DFT results

Experimentally, BaMgSi (anti-PbFCl type, P4/nmm) has a density of 3.76 g/cm³ (from cell volume, X-ray). We ran DFT (r2SCAN) on BaMgSi (barium magnesium silicide) (P2$_1$3, cubic) and found that its density is 3.33 g/cm3, its formation energy with respect to competing phases is 88 meV per atom and its E$_{coh}$ per atom is 3.19 eV/atom.
We ran r2SCAN+rVV10 on CaSnF6 (R-3) and found that its density is 3.78 g/cm3, its formation energy with respect to competing phases is -71 meV per atom and its E$_{coh}$ per atom is 4.73 eV/atom.
When RbUBe$_4$As$_4$ (rubidium uranium beryllium arsenide) (P4/mmm, tetragonal) is calculated with DFT (r2SCAN), the density is 5.84 g/cm3, the formation energy with respect to competing phases is 21 meV per atom, the E$_{coh}$ per atom is 3.79 eV/atom and the density of states at the Fermi level is 0.14 per eV per atom.
We ran DFT-PBE on disodium cyanamide (C2/m, monoclinic) and found that its density is 2.13 g/cm3, its formation energy with respect to competing phases is -134 meV per atom and its E$_{coh}$ per atom is 4.56 eV/atom.
When Li$_4$CoN$_2$ (lithium cobalt nitride) (Pmm2, orthorhombic) is calculated with DFT (r2SCAN), the density is 2.29 g/cm3, the formation energy with respect to competing phases is 175 meV per atom and the E$_{coh}$ per atom is 3.18 eV/atom.
When K3CoO4 (I-42m) is calculated with r2SCAN+U, the density is 2.77 g/cm3 and the formation energy with respect to competing phases is 111 meV per atom.
When EuAs2O4 (Aea2) is calculated with DFT (r2SCAN), the density is 5.44 g/cm3, the E$_{coh}$ per atom is 4.68 eV/atom and the density of states at the Fermi level is 0.35 per eV per atom.
When the Mn-Cu-Al compound MnCuAl$_5$ (Cmc2$_1$, orthorhombic) is calculated with DFT (r2SCAN), the density is 4.09 g/cm3, the formation energy with respect to competing phases is 96 meV per atom, the E$_{coh}$ per atom is 3.70 eV/atom and the density of states at the Fermi level is 0.31 per eV per atom.
When Cu$_5$Cd$_2$O$_8$ (copper cadmium oxide) (Immm, orthorhombic) is calculated with DFT (r2SCAN), the density is 5.51 g/cm3, the formation energy with respect to competing phases is 109 meV per atom, the E$_{coh}$ per atom is 3.72 eV/atom and the density of states at the Fermi level is 0.24 per eV per atom.
In the lab, S2N2 (P21/c) shows a density of 2.3 g/cm³ (298 K, heavy-liquid method). When disulfur dinitride (P2$_1$/c, monoclinic) is calculated with DFT (r2SCAN), the density is 2.17 g/cm3, the formation energy with respect to competing phases is 740 meV per atom and the E$_{coh}$ per atom is 3.14 eV/atom.
When LuPt$_3$B$_2$ (lutetium platinum boride) (P6/mmm, hexagonal) is calculated with DFT-PBE, the density is 15.37 g/cm3, the formation energy with respect to competing phases is 229 meV per atom, the E$_{coh}$ per atom is 6.06 eV/atom and the density of states at the Fermi level is 0.61 per eV per atom.
We ran DFT-PBE on CrOsB$_8$ (chromium osmium boride) (P2$_1$2$_1$2, orthorhombic) and found that its density is 6.92 g/cm3, its formation energy with respect to competing phases is 96 meV per atom, its E$_{coh}$ per atom is 6.38 eV/atom and its density of states at the Fermi level is 0.37 per eV per atom.
When BiHgOBr (P4/nmm, tetragonal) is calculated with r2SCAN+rVV10, the density is 9.10 g/cm3, the formation energy with respect to competing phases is 39 meV per atom and the E$_{coh}$ per atom is 2.84 eV/atom.
When V$_2$CoB$_6$ (vanadium cobalt boride) (P6/mmm, hexagonal) is calculated with DFT-PBE, the density is 5.45 g/cm3, the formation energy with respect to competing phases is 70 meV per atom, the E$_{coh}$ per atom is 6.44 eV/atom and the density of states at the Fermi level is 0.26 per eV per atom.
Experimentally, Ba2ZnGe2OS6 (P-421m) has a density of 3.85 g/cm³ (tetragonal, calculated from X-ray cell). We ran DFT (r2SCAN) on Ba$_2$ZnGe$_2$OS$_6$ (P-42$_1$m, tetragonal) and found that its density is 3.82 g/cm3, its formation energy with respect to competing phases is -19 meV per atom and its E$_{coh}$ per atom is 4.29 eV/atom.
In experiments on Ag2MoO4 (Fd-3m), the density is 6.18 g/cm³ (cubic, 298 K). We ran DFT (r2SCAN) on β-silver molybdate and found that its density is 6.21 g/cm3, its formation energy with respect to competing phases is -25 meV per atom and its E$_{coh}$ per atom is 4.56 eV/atom.
When CrRuO4 (P2/c) is calculated with r2SCAN+U, the density is 5.96 g/cm3 and the formation energy with respect to competing phases is 3 meV per atom.
When NaCrVF6 (P-31c) is calculated with DFT-PBE, the density is 3.62 g/cm3, the formation energy with respect to competing phases is 66 meV per atom and the E$_{coh}$ per atom is 4.58 eV/atom.
When Pb$_2$GeCl$_6$ (P31m, trigonal) is calculated with r2SCAN+rVV10, the density is 5.14 g/cm3 and the E$_{coh}$ per atom is 3.28 eV/atom.
We ran DFT (r2SCAN) on Gd2Co3Ga (R-3m) and found that its density is 9.63 g/cm3 and its E$_{coh}$ per atom is 4.29 eV/atom.
When Ni$_2$GaOF$_5$ (I4$_1$md, tetragonal) is calculated with r2SCAN+U, the density is 5.05 g/cm3 and the formation energy with respect to competing phases is 52 meV per atom.
When GeB$_4$O$_8$ (Ccce, orthorhombic) is calculated with r2SCAN+rVV10, the density is 2.44 g/cm3 and the E$_{coh}$ per atom is 6.34 eV/atom.
We ran DFT-PBE on Ba$_3$BeS$_4$ (barium beryllium sulfide) (I-43m, cubic) and found that its density is 4.35 g/cm3, its formation energy with respect to competing phases is 236 meV per atom and its E$_{coh}$ per atom is 4.33 eV/atom.
We ran r2SCAN+D4 on NbTeSe (P63mc) and found that its density is 6.58 g/cm3, its formation energy with respect to competing phases is 7 meV per atom and its density of states at the Fermi level is 0.38 per eV per atom.